Simulation summary

Calculations on the reaction Co(CH3CH(CH3)NCHCNCH(CH3)CH3)(iPr-dad)* → Co(iPr-dad)* + CH3CH(CH3)NCHCNCH(CH3)CH3* on Co/Si-terminated CoSi2(110) (iPr-dad: 1,4-diisopropyl-1,4-diazabutadiene) with harmonic transition-state theory on r2SCAN+rVV10//rev-vdW-DF2 (remark: the same calculation in rev-vdW-DF2 missed its lab check on barriers) yield a log10 of the forward rate constant in s⁻¹ at 200 °C of 7.2, a log10 of the forward rate constant in s⁻¹ at 300 °C of 8.1, a log10 of the forward rate constant in s⁻¹ at 400 °C of 8.8 and a lg(k_rev/s⁻¹) at 300 °C, site-normalised, unit coverages of -12.8.

With binary-encounter-Bethe (BEB) theory on Hartree-Fock orbitals with an ωB97M-V threshold, we obtain for gaseous LaH(OiPr)2 (name: hydridodiisopropoxolanthanum) (remark: not checked against measurements) a total electron ionization cross section at 10 eV of 0.570 Å², a total electron ionization cross section at 12 eV of 1.47 Å², a total electron ionization cross section at 15 eV of 3.69 Å², a total electron ionization cross section at 20 eV of 8.88 Å², a total electron ionization cross section at 30 eV of 16.4 Å² and a total electron ionization cross section at 50 eV of 23.1 Å².

Calculations on a N_O-Sb_Sn pair in rutile stannic oxide (in its lowest form at each charge) with r2SCAN meta-GGA (remark: not checked against measurements) yield a lowest eigenvalue of the elastic dipole tensor in charge state 0 (positive for lattice expansion) of -0.9 eV, an intermediate eigenvalue of the elastic dipole tensor in charge state 0 (positive for lattice expansion) of -0.8 eV and a largest eigenvalue of the defect force-dipole tensor at charge 0 (positive when the defect expands the lattice) of 0.3 eV.

With RPBE on r2SCAN geometries, we obtain for interstitial Cr in NbSi2 in P6222 (remark: not checked against measurements) a solution energy of Cr relative to bulk Cr of 2.67 eV.

Calculations on N_Sb in GaSb (gallium antimonide) (neutral, 1e20 defects/cm³) with PBEsol (partly with r2SCAN force constants) + T-matrix and Boltzmann transport (remark: the same calculation in r2SCAN missed its lab check; the host's gap nearly or wholly closes in this functional; sensitive to a small gap between the defect's levels) yield a κ_lat at room temperature with the defects modeled as pure mass disorder of 22.5 W m⁻¹ K⁻¹ and a LTC at room temperature with the defect modelled solely by changes in interatomic force constants of 20.3 W m⁻¹ K⁻¹.

With ωB97X-D3(BJ), we obtain for the abstraction reaction Si(OCH3)4 + Cl → Si(OCH2)(OCH3)3 + HCl in the gas phase a Cl-H distance (new bond, second product) of 1.28 Å, a MBO(Cl–H) for the new bond in the second product of 0.99 and a Hirshfeld charge on Cl in the second product of -0.13 e.

With HSE06 hybrid DFT, we obtain for O on P's site next to a vacancy of Ga in zinc-blende GaP in F-43m (charge 0, spin 1, about C3v symmetry, nucleus: P with 4 Ga at 2.36 to 2.39 Å, 3.93 Å from the atom with the most spin, mean of 6 alike) a site spin magnetisation (Voronoi-cell integration) of 0.038 electrons, a site-projected net spin of s character (PAW sphere) of 0.002 electrons and a p-projected spin magnetization within the atom's PAW sphere of 0.024 electrons.

With r2SCAN on HSE06 geometries, we obtain for a Mn_Ga-V_N pair in GaN (gallium(III) nitride) (charge +1, spin 2, about Cs symmetry, nucleus: Ga with 4 N at 1.94 to 1.96 Å, 3.13 Å from the atom with the most spin, mean of 2 alike) (remark: the isotropic part lacks core polarization; in a test radical the isotropic part was over 25% off the all-electron value) an A_iso(⁶⁹Ga) of 19.1 MHz and a b(⁶⁹Ga) (axial hf term, A∥ = a + 2b) of 1.16 MHz.

Calculations on an O atom (neighbours Zn at 1.99 Å (which has 4 O), Zn at 2.09 Å (4 O), In at 2.10 Å (5 O), In at 2.25 Å (6 O); 1.68 Å from the defect) at an O vacancy (charge +2; the missing O was bonded to 2 In and 2 Zn; nearest metals Zn at 1.9 Å, In at 1.9 Å, Zn at 2.0 Å, In at 2.5 Å and Zn at 3.0 Å) in amorphous In-Zn oxide (In:Zn = 1:2) (1 eV broadening, energy scale calibrated to ZnO's measured peak) with r2SCAN with a full core hole (remark: such values missed their lab check; a learned potential made the glass) yield a X-ray absorption onset E_onset at the O K edge (0.25 Mb criterion) of 531.48 eV, a normalized first moment of the O K-edge XAS spectrum over 528–548 eV of 538.48 eV, a 1st peak energy in O K-XANES (of 5 peaks) of 532.8 eV, an energy of the 2nd of 5 peaks in the O K-edge XANES of 534.5 eV, an energy position of peak 3 of 5 in the O K-edge absorption spectrum of 537.1 eV and a location of the 4th of 5 maxima in the O K-edge absorption cross-section of 542.6 eV.

With r2SCAN meta-GGA, we obtain for Re in P63/mmc (in shear on (10-10) along [-12-10], other stresses relaxed) (remark: in r2SCAN the structure is unstable, or nearly so, even before it's strained) a Re–Re distance for the most elongated Re–Re neighbor pair under 14% shear strain of 2.994 Å, a Re–Re distance for the most elongated Re–Re neighbor pair under 15.6% shear strain of 3.033 Å, a Re–Re distance for the most elongated Re–Re neighbor pair under 17.5% shear strain of 3.070 Å and a Re–Re distance for the most elongated Re–Re neighbor pair under 21% shear strain of 3.139 Å.

With DFT-LDA, we obtain for yttrium-doped antipolar orthorhombic Pbca HfO2 with 12.5% of cation sites taken by Y, 3.12% of O sites vacant for charge compensation and dopants filling consecutive adjacent cation planes normal to the polar-phase c axis (stress-free, Hf28Y4O62 cell) a min(a_pc, b_pc, c_pc) of 4.999 Å, an intermediate-length cell edge in the pseudocubic setting of 5.052 Å and a largest pseudocubic lattice parameter of 5.172 Å.

Calculations on Mg/Mo co-doped rocksalt AlN with 6.25% Mg and 2.08% Mo on the cation sites (stress-free, one quasi-random Al44Mg3MoN48 cell) with r2SCAN+rVV10 yield an effective number of nearest neighbors of N of 5.9 and an average bond length of N of 2.027 Å.